Computed values

Crystal & Space group & Case & Method & Remark & Result \\
\hline
inverse Heusler Fe$_{2}$CoGe & - & - & r²SCAN & - & DOS near E$_{F}$ (about ±0.2 eV) 0.671 states/eV per atom; Fermi velocity averaged over the Fermi surface 3.624 10⁵ m/s; spin polarisation in the vicinity of the Fermi level -38.64 %; highest spin magnetic moment among all atomic sites 2.815 μB \\
monoclinic Ba$_{4}$PtSeI$_{2}$ & P2/m & - & HSE06 & - & DOS near E$_{F}$ (about ±0.2 eV) 0.425 states/eV per atom \\
tetragonal Nb$_{3}$Co & P4/mmm & at the lattice parameters of Nb$_{3}$Ru & PBEsol & - & DOS near E$_{F}$ (about ±0.2 eV) 0.846 states/eV per atom; Fermi velocity averaged over the Fermi surface 4.003 10⁵ m/s; spin polarisation in the vicinity of the Fermi level 16.96 %; highest spin magnetic moment among all atomic sites 1.042 μB \\
orthorhombic Ru$_{2}$PtPdNi$_{4}$ & Pmm2 & at the lattice parameters of Fe$_{2}$PtPdNi$_{4}$ & r²SCAN & - & DOS near E$_{F}$ (about ±0.2 eV) 1.560 states/eV per atom \\
monoclinic Ca$_{2}$N$_{2}$Br & C2/c & at the lattice parameters of Ca$_{2}$N$_{2}$I & BLYP & - & DOS near E$_{F}$ (about ±0.2 eV) 0.417 states/eV per atom \\
orthorhombic Ni$_{3}$Pt$_{2}$Ga & Cmmm & at the lattice parameters of Ni$_{3}$Cu$_{2}$Ga & LDA & - & DOS near E$_{F}$ (about ±0.2 eV) 0.903 states/eV per atom \\
hexagonal Sc$_{3}$O & P6$_{3}$22 & (0001) plane strained biaxially by +1% & PBEsol & - & DOS near E$_{F}$ (about ±0.2 eV) 1.404 states/eV per atom; E(ε) − E(0) 1.711 meV/atom; mean biaxial stress (tension positive) 1.860 GPa \\
tetragonal VAg$_{8}$ & I4/mmm & at the lattice parameters of VPt$_{8}$ & PBEsol & - & DOS near E$_{F}$ (about ±0.2 eV) 0.638 states/eV per atom; spin polarisation in the vicinity of the Fermi level 42.41 %; highest spin magnetic moment among all atomic sites 2.389 μB \\
hexagonal Ti$_{2}$N$_{2}$Se & P6$_{3}$/mmc & - & LDA & - & DOS near E$_{F}$ (about ±0.2 eV) 0.114 states/eV per atom \\
orthorhombic AuSi$_{4}$ & Ccce & - & rSCAN & doubtful: the k-mesh, or the interpolation on it, may be too coarse & DOS near E$_{F}$ (about ±0.2 eV) 0.376 states/eV per atom \\
Cu3Au-type Ni$_{3}$In & - & [001], [110] shear strain component = +3% & r²SCAN & - & DOS near E$_{F}$ (about ±0.2 eV) 0.692 states/eV per atom; Fermi velocity averaged over the Fermi surface 2.962 10⁵ m/s; spin polarisation in the vicinity of the Fermi level -63.90 %; highest spin magnetic moment among all atomic sites 0.356 μB; E(ε) − E(0) 4.013 meV/atom; shearing stress 3.348 GPa \\
WMo5N3 & P3m1 & - & LDA & - & DOS near E$_{F}$ (about ±0.2 eV) 0.568 states/eV per atom \\